Calculated properties

With PET-OMAD-S (machine-learned potential), we obtain for C₂Hf₃N₂Ti (P4mm, #99) an E_form of -1.5 eV atom⁻¹.
With DFT (PBE), we obtain for Ag_Cd in CdCu₂ Laves phase (P6₃/mmc, #194) (8.33% Ag) a density of states within about 0.4 eV of the Fermi energy of 0.352 states/eV per atom.
With DFT (PBEsol), we obtain for v_Te× (next to 4 Bi and 2 Sb) in a sheet of BiSbSe₂Te (20-atom cell) a work function φ of 4.9 eV.
With DFT (PBE), we obtain for B substituting for C (site 3 of 5) in Si6C5Ge (P1) (1 in 10) a substitution energy E_sub of 0.0 eV.
Calculations on the (110) facet of sinoite (N₂OSi₂) (18.9 Å film) with PBE+D2 yield a computed E_gap of 3.7 eV.
With HSE06@PBE, we obtain for NaCl-type CsI(110) (8.1 Å film) a computed E_gap of 4.2 eV. Experiment gives bulk CsI (B2 (CsCl-type), Pm-3m) a band gap of 6.3 eV.
With revPBE+D3(BJ), we obtain for HgKSb(112̄0) (P6₃/mmc, #194) (9.6 Å film) (remark: doubtful: it includes the strain energy of another functional's geometry) a specific surface energy of 0.5 J/m².
Calculations on GeNi₂Si(110) (Pmm2, #25) (11.4 Å film) with DFT (PBEsol) yield a density of states within about 0.2 eV of the Fermi energy of 0.259 states/eV per atom.
Calculations on AlGaS3 (R3c) with PBE+D3(BJ) yield a computed E_gap of 1.7 eV.
With r2SCAN+D3(BJ), we obtain for As_Se in SSeW (P6̄m2, #187) (1 in 8) a substitution energy E_sub of 1.7 eV.
With r2SCAN+D3(BJ), we obtain for a two-dimensional crystal of hexagonal GaTe (3 layers) a VBM depth below vacuum of 4.9 eV. Measurements on GaTe (C2/m) find an ionisation energy of 4.95 eV.
Calculations on GeMgN₂(101̄0) (R3̄m, #166) (3.4 Å film) with DFT (PBEsol) yield a nearest-neighbor distance averaged over all atoms of 1.976 Å, a film thickness measured between the outermost atomic centers of 3.298 Å and a shortest interatomic distance d_min of 1.825 Å.